DFT results

Sr2MnO3 in C2/c, (001)-plane biaxial strain: +2% by PET-OMat-S (machine-learned potential) (remark: not the ground state) → volume 16.9 Å³/atom
Mg3CuO4 in Cmmm by r2SCAN → lattice constant a 6.068 Å, lattice constant b 8.169 Å, lattice constant c 3.023 Å, density 4.443 g/cm³, mean distance to the nearest neighbour 2.021 Å
Rh4NiCu5 in P3m1 by MACE-MPA-0 (machine-learned potential) → shear modulus (Hill average) 69.48 GPa, Young's modulus (Hill average) 184.2 GPa, elastic constant C11 292.3 GPa, elastic constant C12 148.4 GPa, elastic constant C13 105.0 GPa, elastic constant C33 286.2 GPa
AsSeBr in P6_3mc by r2SCAN+D4 → calculated band gap 1.26 eV